DFT results

The reaction HCl(g) → HCl(surface, split or whole) on initially bare Si(111), with adatoms and rest atoms (2×2), after adsorbing 3.9 HCl per nm² (1.53 nm² cell) was studied in RPBE//r²SCAN+rVV10 (remark: r2SCAN+rVV10 missed its lab check on metals; a rebuilt layer, which a real surface needn't reach), where its mean reaction energy between zero coverage and this coverage equals -2.10 eV and its average reaction energy from 2.0 per nm² to this coverage equals -1.74 eV.
Within HSE06 on r²SCAN geometries, a Ga atom (bonded to 4 O at 1.79 to 1.89 Å) in amorphous mixed oxide of indium, gallium and zinc in the atomic proportions 4:1:1 (pristine, quenched model 6) (remark: such values missed their lab check; a learned potential made the glass) is found to have a ⁷¹Ga quadrupolar coupling constant C_Q of 22.2 MHz.
One Kr atom in amorphous GeSe2 (at one cell's bottleneck, centred 2.32 Å from the nearest atom of the undisturbed glass, closest contact Kr to Se 3.37 Å, at the transition state) was studied in r²SCAN+rVV10 (remark: a learned potential made the glass), where its atoms-in-molecules (AIM) charge on krypton equals -0.03 e, its largest shift in position of a host atom equals 1.48 angstrom and its glass-network distortion energy ΔE_dist equals 0.72 eV.
bond cleavage in SiH₄* to yield SiH₃* and H* on Mo(321) with an acetylacetonate adlayer of 1.8 ligands nm⁻² (1.67 nm² cell, acac: acetylacetonate) was studied in RPBE//rev-vdW-DF2 (remark: the layer has a lower arrangement that the search missed), where its ETS − E(separately adsorbed products) equals 1.62 eV and its transition-state energy relative to the gas-phase reactant equals -0.71 eV.
Interstitial Pd in wurtzite CdSe (atoms exchanged with reservoirs of the pure elements) was studied in rev-vdW-DF2 with HSE06 band edges (remark: a lower state may be missing; not checked against measurements), where its defect formation energy at mid-gap equals 1.15 eV and its equilibrium charge state for a mid-gap Fermi level equals 0.00 e.
Within PBEsol, the band of the Si-O stretch of OH bonded to Si (the higher in wavenumber of 2 such; one mode per cell) at the reacting site before the step O-H* + Hf(NMe2)4 → O-Hf(NMe2)3* + HNMe2 on OH/4H-SiC(0001) (1 ML, Si on-top sites) (slab model with a cell area of 1.0 nm²) (remark: not checked against measurements; an idealized termination) is found to have a surface-normal component of the infrared intensity per cell of 190 km/mol.
Within PBEsol on r²SCAN geometries, In_Nb in a-NbN (averaged over sites) (remark: not checked against measurements; a learned potential made the glass; some hops differ from the host atom's; sites were chosen for an easy hop of the host's atom) is found to have a binding energy with an adjacent niobium vacancy, positive when binding is favorable of 0.37 eV.
Within r²SCAN with half a core hole, an O atom (neighbours Zn at 1.91 Å (which has 4 O), In at 2.08 Å (6 O), In at 2.12 Å (5 O)) in amorphous indium-zinc oxide (2:1 In:Zn) (pristine structure from quench run 1, 1 eV line broadening, absolute energy scale set by the measured peak of ZnO) (remark: not checked against measurements; a learned potential made the glass) is found to have a maximum cross-section σ_max of the 1st of 3 O K-edge absorption peaks of 0.98 Mb, an oxygen K-edge photoabsorption cross section at peak 2 of 3 of 1.08 Mb and a peak absorption cross section σ_peak at the oxygen K edge (3rd peak out of 3) of 0.41 Mb.
Within transition-state theory on rev-vdW-DF2//r²SCAN+rVV10, the etch step (*O)Si(CH3)3 + HF(g) + H2O(g) → (*O)SiF(CH3)2 + CH4(g) + H2O(g) (HF replacing CH3, with H2O as the proton's relay) on trimethylsilylated α-cristobalite SiO₂(101) with 2.4 OSiMe3 and 2.4 OH per nm² (in-plane supercell area: 1.63 nm2) (remark: r2SCAN+rVV10 missed its lab check on barriers; a higher saddle may lie on the way) is found to have a log10 k_ads→TS (s⁻¹) at 25 °C, adsorbed state as reactant of -28.2, a log10 k_ads→TS (s⁻¹) at 250 °C, adsorbed state as reactant of -11.0 and a log10 k_ads→TS (s⁻¹) at 600 °C, adsorbed state as reactant of -1.7.
Ge dangling bond back-bonded to two Ge and one O near the HfO₂/Ge(001) interface (0.4 Å into the Ge from interface 2, the lower (001) face of Ge against HfO2, total charge +1, reaction: Ge-H → bare Ge + H in a nearby bond) was studied in HSE06 + transition-state theory with a kT/h prefactor (remark: one path at one site in one model; a route with other bond changes is lower; more than one step, with one saddle converged; a carrier stays in the bands, so the reacting atoms have another charge; not checked against measurements), where its log10 of the zero-point-energy-corrected forward reaction frequency in Hz (s⁻¹) at 125 °C equals -7.9, its log10 of the zero-point-energy-corrected forward reaction frequency in Hz (s⁻¹) at 400 °C equals 0.8, its log10 k_−1 (k_−1 in s⁻¹, reverse step, ZPE-corrected) at 125 °C equals 7.2 and its log10 k_−1 (k_−1 in s⁻¹, reverse step, ZPE-corrected) at 400 °C equals 9.7.
the reaction Ru(dmbd)(CO)2* → Ru(dmbd)(CO)* + CO* on Ru(10-15) (dmbd: 2,3-dimethylbutadiene) was studied in rev-vdW-DF2 (remark: this method missed its lab check; a bond is so stretched that an adsorbate may be little more than its pieces; the path may not begin at the reactant's pose; no saddle, as the path falls straight to the products), where its peak energy of the proposed reaction pathway with respect to the adsorbed reactant equals 0.00 eV.
Within r²SCAN+rVV10, the etch step (*Ge)2(*GeF)GeF + Br(g) → (*Ge)2GeBrF + *GeF• (Br• breaking the Ge-Ge dimer bond) on Ge(100)(2×1)-F, one F atop each dimer atom (in-plane supercell area: 1.28 nm2) (remark: this method missed its lab check on barriers; no saddle was found; semilocal DFT tends to lower or remove radicals' barriers) is found to have an activation barrier from the start of the path of 0.00 eV.